Simulation summary

1. Mn5Rh [P-62m], (10-10) surface, 3.8 Å film: LDA (remark: doubtful: the cells may differ in a second way, such as a distortion that only some of them made, so their differences needn't come from the stated change) vacuum work function 3.97 eV
2. CaScSe2 [R-3m], (11-20) surface, t_film = 5.9 Å: LDA vacuum work function 3.05 eV
3. HgSb2 [I4_1/amd], (110) surface, t_film = 10.3 Å: LDA vacuum work function 4.56 eV
4. Y2ZrAs3 [I4/mmm]: r2SCAN cell length a 4.026 Å, unit cell dimension c 17.02 Å, density 5.944 g/cm³, nearest-neighbor distance averaged over all atoms 2.799 Å, minimum interatomic distance 2.758 Å
5. Fr4RbBr5 [Immm], (010) surface, 3.6 Å film: sX-LDA conduction band minimum below the vacuum level 1.67 eV
6. V4Cr3Ir [P4/mmm], substitutional hafnium on the vanadium site, 1 out of 16: HSEsol electronic density of states near the Fermi level (within about 0.4 eV) 0.463 states/eV per atom
7. ScHfMo4 [F-43m], neutral Sc vacancy, 24-atom cell: r2SCAN-L electronic density of states near the Fermi level (within about 0.4 eV) 0.977 states/eV per atom
8. NaAlP2S6 [Fdd2], neutral missing aluminum atom, 40 atoms per supercell, pure elements as reference: SevenNet-0 (machine-learned potential) E_f 4.27 eV
9. Ba2Cu3Se2O2 [I4/mmm]: PBEsol V/N 17.8 Å³/atom
10. SrRhSn [P4/nmm], (100) surface, t_film = 9.0 Å: WC electronic density of states near the Fermi level (within about 0.2 eV) 0.558 states/eV per atom
11. Ba2IrAuGe [P4/nmm]: LDA (remark: doubtful: it includes the strain energy of another functional's geometry) E_form -0.54 eV per atom
12. KAg3ZrSeS3 [R3m]: MACE-MPA-0+D3(BJ) (machine-learned potential) E_form -0.77 eV per atom
13. Fe4Pt3Pd2 [C2/m], (001) surface, t_film = 7.7 Å: r2SCAN vacuum work function 4.78 eV
14. YGe2TaO8 [I-4m2], neutral Ge vacancy (site 1 of 2), 36-atom cell: HSE06 theoretical ε(lowest unoccupied) − ε(highest occupied) 2.563 eV, total spin magnetic moment of the cell 4 μ_B, highest spin magnetic moment among all atomic sites 0.716 μ_B
15. Rb4IrO4 [I4/m]: HSE06 (remark: not the ground state) theoretical Eg 2.24 eV
16. Mg3SSe2 [Cc], (010) surface, t_film = 18.6 Å: N12-SX theoretical Eg 4.04 eV